Crystal & Case & Functional & Remark & Energy required to break the bond at T = 0 K [eV] \\
\hline
vapor-phase Ca(OH) splitting into one calcium atom and OH & - & CCSD(T)//ωB97X-D3(BJ) & not checked against measurements & 4.06 \\
gas-phase dissociation AlMe(OtBu) → Al(OtBu) + CH3 & - & PBE0-D3(BJ)//ωB97X-D3(BJ) & not checked against measurements & 1.46 \\
vapor-phase elimination of atomic H from CHF$_2$CH$_2$ to give CHF$_2$CH & parent molecule: 2,2-difluoroethyl radical & r2SCAN-D4//ωB97X-D3(BJ) & not checked against measurements & 4.60 \\
vapor-phase Re(NH$_2$) splitting into one rhenium atom and NH$_2$ & - & CCSD(T)//ωB97X-D3(BJ) & not checked against measurements & 2.49 \\
gas-phase dissociation InMe(SMe) → In(SMe) + CH3 & - & ωB97M-V//ωB97X-D3(BJ) & not checked against measurements & 0.90 \\
the gas-phase dissociation Y(EtCp) → Y + EtCp & - & B2GP-PLYP-D3(BJ)//ωB97X-D3(BJ) & not checked against measurements; a ground state's spin is unsure; an atom's spin-orbit lowering may be too small & 4.18 \\
the gas-phase dissociation TeCl(NMe2) → Te(NMe2) + Cl & - & B2GP-PLYP-D3(BJ)//ωB97X-D3(BJ) & not checked against measurements & 2.67 \\
vapor-phase elimination of atomic O from MnO(OH) to give Mn(OH) & - & ωB97M-V//ωB97X-D3(BJ) & not checked against measurements; spin-contaminated & 4.15 \\
gas-phase dissociation CH2FCH=CH2 → C2H3 + CH2F & parent molecule: 3-fluoropropene & r2SCAN-D4//ωB97X-D3(BJ) & not checked against measurements & 3.98 \\
dissociation of Nb(O)H₂ into NbH₂ and O in the gas phase & - & PBE0-D3(BJ)//ωB97X-D3(BJ) & not checked against measurements & 7.54 \\
vapor-phase elimination of atomic Br from IrBr$_2$ to give IrBr & - & ωB97M-V//ωB97X-D3(BJ) & not checked against measurements; includes a large, rough spin-orbit shift & 3.27 \\
gas-phase dissociation ZnHEt → ZnH + C2H5 & - & ωB97M-V//ωB97X-D3(BJ) & not checked against measurements & 2.86 \\
gas-phase dissociation AlMe2(OMe) → AlMe2 + OCH3 & - & CCSD(T)//ωB97X-D3(BJ) & not checked against measurements & 5.09 \\
the gas-phase dissociation MoCp(NO) → MoCp + NO & - & PBE0-D3(BJ)//ωB97X-D3(BJ) & not checked against measurements; a ground state's spin is unsure & 3.50 \\
gas-phase dissociation PdCp(allyl) → Pd(allyl) + Cp & - & ωB97M-V//ωB97X-D3(BJ) & not checked against measurements & 3.05 \\
the gas-phase dissociation ZrCp(OH)3 → ZrCp(OH)2 + OH & - & ωB97M-V//ωB97X-D3(BJ) & not checked against measurements & 5.04 \\
gas-phase dissociation Ru(EtCp)2 → Ru(EtCp) + EtCp & - & r2SCAN-D4//ωB97X-D3(BJ) & not checked against measurements & 5.81 \\
gas-phase dissociation cyclohexanone → C6H9O (SMILES O=C1[CH]CCCC1) + H & - & B2GP-PLYP-D3(BJ)//ωB97X-D3(BJ) & not checked against measurements & 3.81 \\
gas-phase dissociation SiMe(NCO) → Si(NCO) + CH3 & - & B2GP-PLYP-D3(BJ)//ωB97X-D3(BJ) & not checked against measurements & 3.04 \\
the gas-phase dissociation Ti(NCO)(OMe)3 → Ti(NCO)(OMe)2 + OCH3 & - & ωB97M-V//ωB97X-D3(BJ) & not checked against measurements & 3.85 \\
gas-phase dissociation BH2(SMe) → BH(SMe) + H & - & B2GP-PLYP-D3(BJ)//ωB97X-D3(BJ) & not checked against measurements & 4.33 \\
gas-phase dissociation BCl3(NCMe) → BCl3 + MeCN & NCMe: acetonitrile & CCSD(T)//ωB97X-D3(BJ) & not checked against measurements & 0.31 \\
the gas-phase dissociation Sb(CF3) → Sb + CF3 & - & PBE0-D3(BJ)//ωB97X-D3(BJ) & not checked against measurements & 1.99 \\
gas-phase dissociation FeCpCl(CO)2 → FeCpCl(CO) + CO & - & ωB97M-V//ωB97X-D3(BJ) & not checked against measurements; a ground state's spin is unsure & 0.79 \\
gas-phase dissociation Rh(allyl)(CO)2 → Rh(CO)2 + allyl & - & r2SCAN-D4//ωB97X-D3(BJ) & not checked against measurements & 3.16 \\
vapor-phase elimination of atomic Cl from SOCl$_2$ to give SOCl & - & CCSD(T)//ωB97X-D3(BJ) & not checked against measurements & 2.14 \\
gas-phase dissociation PH2(NMe2) → PH(NMe2) + H & - & CCSD(T)//ωB97X-D3(BJ) & not checked against measurements & 3.14 \\
gas-phase dissociation Ni(MeCp)(OH) → Ni(OH) + MeCp & - & B2GP-PLYP-D3(BJ)//ωB97X-D3(BJ) & not checked against measurements; spin-contaminated; an electronic state is unsure & 3.78 \\
vapor-phase elimination of atomic O from CrO$_2$I$_2$ to give CrOI$_2$ & - & ωB97M-V//ωB97X-D3(BJ) & not checked against measurements; unsure, as CCSD(T) disagrees; the double hybrid and the other functionals disagree & 3.54 \\
the gas-phase dissociation Al(C5Me5)Me → Al(C5Me5) + CH3 & - & r2SCAN-D4//ωB97X-D3(BJ) & not checked against measurements & 1.17 \\
gas-phase dissociation GaEtCl2 → GaCl2 + C2H5 & - & CCSD(T)//ωB97X-D3(BJ) & not checked against measurements & 3.11 \\
vapor-phase elimination of atomic H from H$_2$O$_2$ to give HO$_2$ & parent molecule: hydrogen peroxide & ωB97M-V//ωB97X-D3(BJ) & not checked against measurements & 3.58 \\